IrMn3, thin film exposing the (0001) face, thickness ≈ 8 Å, Mg substituted for the outermost Mn; PBEsol; density of states N(E) averaged over approximately EF ± 0.2 eV: 1.011 states/eV per atom
TiSnS4 (C2/m); LDA; density of states N(E) averaged over approximately EF ± 0.4 eV: 0.241 states/eV per atom
CNNbTi (P4/mmm); PBEsol; a-axis lattice constant: 3.075 angstrom; unit-cell edge length c: 4.327 angstrom; crystallographic density Dx: 6.769 g/cm³; mean distance to the closest neighbouring atom: 2.163 angstrom; smallest interatomic separation: 2.163 angstrom
MgN8Si4Zn3 (P1); PET-OMAD-S (machine-learned potential); B0: 193 GPa
Cl4LiNa3 (Pm-3m); GW (G₀W₀@PBE); calculated Eg: 7.93 eV
Hf4Co7Ge6 (Im-3m), neutral Hf-on-Co antisite (6-fold site), 34-atom cell; PBEsol; density of states N(E) averaged over approximately EF ± 0.4 eV: 0.510 states/eV per atom
AlHN2Sn (P-6m2); rSCAN; calculated maximum gap around the Fermi energy: 0.739 eV; calculated gap between the highest occupied and lowest unoccupied levels: 0.739 eV
wurtzite tin carbide (11-20), H-terminated 7.1 Å slab; LDA; electron affinity (EA): 2.28 eV
C3GeSi6 (Cm), Al-for-C substitution (site 1 of 3), 1 out of 9; r²SCAN+SOC; density of states N(E) averaged over approximately EF ± 0.4 eV: 0.129 states/eV per atom
dhcp silver (0001), 4.7 Å thick layer; LDA (VWN) (remark: doubtful); density of states N(E) averaged over approximately EF ± 0.2 eV: 0.298 states/eV per atom
Sc4AlInN6 (C2/m), O substituting for N (next to 2 Al, 1 In and 3 Sc), 16.7% O; PBE; a-axis lattice constant: 16.37 angstrom; b: 3.192 angstrom; unit-cell edge length c: 5.487 angstrom; average distance from the dopant site to its 6 nearest neighbors: 2.318 angstrom; volume change per atom: 0.690 %
cesium silver antimony chloride (I4/mmm), S-for-Cl substitution, 1 out of 18; PBEsol; a-axis lattice constant: 7.449 angstrom; unit-cell edge length c: 10.44 angstrom; average distance from the dopant site to its 2 nearest neighbors: 2.423 angstrom; volume change per atom: -1.802 %
gold(III) oxide (010) (Fdd2), 6.4 Å thick layer; MACE-MPA-0 (machine-learned potential); specific surface energy: 0.98 J/m²
iron diarsenide, thin film exposing the (100) face, thickness ≈ 10 Å, P substituted for the outermost As; LDA; WF: 4.96 eV
zinc-blende GaN (F-43m), Mg substituting for Ga, 1 in 16; PBEsol; a-axis lattice constant: 4.508 angstrom; average distance from the dopant site to its 4 nearest neighbors: 2.041 angstrom; volume change per atom: 0.772 %
MgO2Zn (010) (Pmc21), 22.4 Å thick layer; r²SCAN; electron affinity (EA): 3.04 eV